| crystal | space group | case | theory | remark | result |
|---|---|---|---|---|---|
| ScPd₁₂Sn₃ | P4/mmm | neutral antisite Sc on the Pd sublattice (site 3 of 5), pure-element reservoirs, 32-atom supercell | r2SCAN-L | doubtful: it includes the strain energy of another functional's geometry | formation energy E_f -0.31 eV |
| HfZr₃CN₃(110) surface | P4mm | 4.6 Å thick film | r2SCAN+SOC | - | vacuum work function 2.44 eV |
| Ru₂CoNi₂Al₃(112̄0) surface | R3m | 4.1 Å thick film | r²SCAN | - | net magnetization 0.48 μB/atom |
| WPt₆Ni | P4/mmm | - | PBEsol+DMFT | - | maximum dynamically screened moment of a d shell in the paramagnetic state 0.696 μ_B; largest equal-time local magnetic moment of any d shell 1.042 μ_B |